DFT results

| Formula | Symmetry | System | Method | Remark | Result | experimental value |
|---|---|---|---|---|---|---|
| Sn2PbSi | R3m | - | optB86b-vdW | - | DOS near E_F (about ±0.2 eV) 0.159 states/eV per atom | - |
| Cr2MoRh6Pt3 | C2/m | - | PBEsol+DMFT | - | maximum dynamically screened moment of a d shell in the paramagnetic state 2.922 μ_B; maximum instantaneous local moment of a d shell 3.357 μ_B | - |
| ordered AlP0.5As0.5 | P-4m2 | - | r2SCAN0 | - | theoretical band gap E_g 3.02 eV | - |
| K2NaIrF6 | Fm-3m | - | HSE06 | - | lattice parameter along the a axis 8.466 Å; ρ 4.459 g/cm3; avg. NN distance r_NN 2.228 Å | - |
| AuCuF6 | R-3 | - | r2SCAN | - | enthalpy of formation -1.34 eV atom⁻¹ | - |
| Au2CdSnS3Se | Cm | - | r2SCAN | without LO-TO splitting | ω_max(Γ) 358 cm^-1 | - |
| FrOsF6 | R-3m | - | PBEsol | - | G_H 5.11 GPa; modulus of elasticity (Hill average) 13.47 GPa; elastic stiffness coefficient c11 22.87 GPa; elastic stiffness coefficient c12 9.37 GPa; elastic stiffness coefficient c13 5.38 GPa; elastic stiffness coefficient c33 24.89 GPa | - |
| strontium thioaluminate | I422 | -0.8% (110) biaxial strain | HSE06 | without LO-TO splitting | ω_max(Γ) 526 cm^-1 | - |
| theta-alumina | - | - | HSE06 | - | theoretical band gap E_g 6.57 eV | band gap 7.4 eV (θ) |
| Zr3InB4 | Pmmm | - | HSE06 | - | theoretical band gap E_g 0.00 eV | - |
| RuCo2Al3 | P4/mmm | - | AM05 | - | theoretical band gap E_g 0.00 eV | - |
| BaLa2ZrO6 | R3 | - | optB86b-vdW | - | enthalpy of formation -3.51 eV atom⁻¹ | - |